DFT results

[PET-MAD-S 1.6 (machine-learned potential)] monoclinic HfZr₄TiN₆ (Cm, monoclinic): Voigt–Reuss–Hill shear modulus = 168.8 GPa, E_Hill = 409.5 GPa, Poisson's ratio from the Hill-averaged bulk and shear moduli = 0.213
[PET-MAD-S 1.6 (machine-learned potential)] orthorhombic Ga₃Al₃P₄Sb₂ (Pmm2, orthorhombic): Voigt–Reuss–Hill shear modulus = 39.96 GPa, E_Hill = 100.1 GPa, Poisson's ratio from the Hill-averaged bulk and shear moduli = 0.252, empirically estimated Vickers hardness = 6.034 GPa
[MEAM (force field)] cubic Si₇C (P4̄3m, cubic): Voigt–Reuss–Hill shear modulus = 65.88 GPa, E_Hill = 164.4 GPa, mixing enthalpy (reference states: Si and C, both in space group Fd3̄m) = 136.7 meV atom⁻¹, Poisson's ratio from the Hill-averaged bulk and shear moduli = 0.247, empirically estimated Vickers hardness = 9.948 GPa, polycrystalline longitudinal sound velocity = 8.932 km/s
[MACE-MPA-0 (machine-learned potential)] Ni2GeSi (Pmc21): Voigt–Reuss–Hill shear modulus = 66.92 GPa, E_Hill = 174.5 GPa